Simulation summary

Fe2Co3Cu3 [P4mm], neutral Fe-on-Cu antisite (next to 2 Co, 6 Cu and 4 Fe), 32-atom cell by DFT (PBEsol) -> average outward displacement of the defect's nearest neighbors -0.007 Å, largest displacement magnitude among host-lattice atoms 0.031 Å
zeta′-SnAu5, point defect In_Sn, 1/4 substitution by DFT (PBE) (remark: doubtful) -> D(E) averaged from about 0.4 eV below to about 0.4 eV above E_F 0.285 states/eV per atom
SnZn3Te4 [Pm-3m, No. 221] by PET-MAD-S 1.6 (machine-learned potential) -> ΔE_f -0.23 eV/atom
ordered Hf0.5Zr0.5O2 [P-4m2, No. 115], neutral point defect Va_Zr, 24-site supercell, all Δμ = 0 relative to the elemental phases by DFT (PBE) (remark: doubtful: it includes the strain energy of another functional's geometry) -> formation enthalpy 15.83 eV
SiO2 [C2, No. 5], neutral point defect Si_i, supercell size: 24 atoms, chemical potential limit: O-rich by DFT (PBE) (remark: doubtful) -> formation enthalpy 11.54 eV
FeB [Pnma, No. 62] by MS2 -> magnetic moment 0.62 μB/atom; vs experimental value: saturation moment per atom 0.56 μB (extrapolated to 0 K)
Si6C5Ge [P1, No. 1], point defect As_Ge, 1/4 substitution by DFT (r2SCAN) (remark: doubtful: it includes the strain energy of another functional's geometry) -> substitutional energy -0.04 eV
tetragonal scheelite VBiO4(001) surface, 11.6-Å-thick slab by DFT (PBEsol) -> ionisation energy 7.22 eV